First-principles data

With DFT-r2SCAN, we obtain for Ta2CrMn8Al (space group Cm) a magnitude of e²qQ/h at the Al site of 2.94 MHz and a max. NQR freq. (Al) of 0.873 MHz. Calculations on NaLi2ZnF6 (space group C2/c, no. 15) with DFT-r2SCAN yield a magnitude of e²qQ/h at the Li site of 0.093 MHz, a max. NQR freq. (Li) of 0.047 MHz, an electric field gradient (EFG) Vzz at zinc nuclei of 11.5 ×10²¹ V/m², a Zn quadrupolar asymmetry parameter ηQ of 0.02, a magnitude of e²qQ/h at the Zn site of 34.0 MHz and a max. NQR freq. (Zn) of 10.2 MHz. Calculations on GaVS2 (space group P-6m2) with DFT-r2SCAN yield a magnitude of e²qQ/h at the V site of 4.30 MHz, a max. NQR freq. (V) of 0.922 MHz, an electric field gradient (EFG) Vzz at sulfur nuclei of 1.21 ×10²¹ V/m², a S quadrupolar asymmetry parameter ηQ of 0.00, a magnitude of e²qQ/h at the S site of 2.04 MHz and a max. NQR freq. (S) of 1.02 MHz. Calculations on Cs3NaMn2I9 (space group P-3m1, no. 164) with r2SCAN+U+rVV10 yield a magnitude of e²qQ/h at the Mn site of 4.03 MHz and a max. NQR freq. (Mn) of 1.21 MHz. With r2SCAN+U, we obtain for CaGa2VO6 (space group C2/c, no. 15) a magnitude of e²qQ/h at the Ga site of 11.4 MHz, a max. NQR freq. (Ga) of 5.84 MHz, an electric field gradient (EFG) Vzz at vanadium nuclei of 3.85 ×10²¹ V/m², a V quadrupolar asymmetry parameter ηQ of 0.18, a magnitude of e²qQ/h at the V site of 4.84 MHz and a max. NQR freq. (V) of 1.03 MHz. With r2SCAN+rVV10, we obtain for SrEuGeSe4 (space group Ama2, no. 40) a magnitude of e²qQ/h at the Eu site of 305 MHz, a max. NQR freq. (Eu) of 91.1 MHz, an electric field gradient (EFG) Vzz at germanium nuclei of 1.39 ×10²¹ V/m², a Ge quadrupolar asymmetry parameter ηQ of 0.56, a magnitude of e²qQ/h at the Ge site of 6.61 MHz and a max. NQR freq. (Ge) of 1.07 MHz. Calculations on Zr2NbRu5Si2 (space group P4/mbm, no. 127) with DFT-r2SCAN yield a magnitude of e²qQ/h at the Nb site of 2.48 MHz, a max. NQR freq. (Nb) of 0.414 MHz, an electric field gradient (EFG) Vzz at silicon nuclei of -0.88 ×10²¹ V/m² and a Si quadrupolar asymmetry parameter ηQ of 0.23. Calculations on HfRh7As2 (space group I4/mmm, no. 139) with DFT-r2SCAN yield a magnitude of e²qQ/h at the As site of 19.6 MHz and a max. NQR freq. (As) of 9.78 MHz. With DFT-r2SCAN, we obtain for TaIr3Ga2 (space group P4/mmm) a magnitude of e²qQ/h at the Ga site of 4.61 MHz and a max. NQR freq. (Ga) of 2.31 MHz. Calculations on HfPdPt6 (space group P4/mmm, no. 123) with DFT-r2SCAN yield a magnitude of e²qQ/h at the Pd site of 53.7 MHz and a max. NQR freq. (Pd) of 16.1 MHz. With DFT-r2SCAN, we obtain for MgHfAu4 (space group C2/m) a magnitude of e²qQ/h at the Hf site of 551 MHz and a max. NQR freq. (Hf) of 114 MHz. With DFT-r2SCAN, we obtain for TaNiB2 (space group Pnma, no. 62) a magnitude of e²qQ/h at the Ni site of 9.65 MHz and a max. NQR freq. (Ni) of 5.43 MHz. With DFT-r2SCAN, we obtain for Hf2GaAl3 (space group R-3m, no. 166) a magnitude of e²qQ/h at the Ga site of 3.64 MHz, a max. NQR freq. (Ga) of 1.82 MHz, an electric field gradient (EFG) Vzz at aluminum nuclei of 1.10 ×10²¹ V/m², an Al quadrupolar asymmetry parameter ηQ of 0.36, a magnitude of e²qQ/h at the Al site of 3.88 MHz and a max. NQR freq. (Al) of 1.14 MHz. Calculations on CsHgBeF6 (space group C2, no. 5) with DFT-r2SCAN yield a magnitude of e²qQ/h at the Be site of 0.187 MHz and a max. NQR freq. (Be) of 0.101 MHz. With DFT-r2SCAN, we obtain for RuAsP (space group Pmn21, no. 31) a magnitude of e²qQ/h at the As site of 140 MHz, a max. NQR freq. (As) of 77.6 MHz, an electric field gradient (EFG) Vzz at phosphorus nuclei of -7.86 ×10²¹ V/m² and a P quadrupolar asymmetry parameter ηQ of 0.33. Calculations on ScZrRu (space group Ima2, no. 46) with DFT-r2SCAN yield a magnitude of e²qQ/h at the Zr site of 36.1 MHz, a max. NQR freq. (Zr) of 9.67 MHz, an electric field gradient (EFG) Vzz at ruthenium nuclei of -16.4 ×10²¹ V/m², a Ru quadrupolar asymmetry parameter ηQ of 0.04, a magnitude of e²qQ/h at the Ru site of 182 MHz and a max. NQR freq. (Ru) of 54.7 MHz.